Simulation summary

r2SCAN meta-GGA run on Cd3Cr8GeS16 (space group P-4m2) finished: mass density = 4.07 g/cm^3, decomposition energy ΔE_d (compound minus competing phases) = 20 meV atom⁻¹, atomization energy per atom = 3.89 eV atom⁻¹
r2SCAN meta-GGA run on ZnAl₂Si₂ (space group Cmcm, no. 63) finished: computed electronic band gap = 0.00 eV
r2SCAN meta-GGA run on TiWO₄ (space group P2₁/c, no. 14) finished: volume per atom = 10.7 Å³/atom
r²SCAN+rVV10 run on YGeRuO₆ (space group P312, no. 149) finished: volume per atom = 11.8 Å³/atom